First-principles data

CaSn2P2 (space group R-3m) / rev-vdW-DF2 / reflectance R at λ = 589 nm 46.48 % / 589 nm extinction coefficient 1.535 / index of refraction at 193 nm 0.599 / 193 nm extinction coefficient 1.973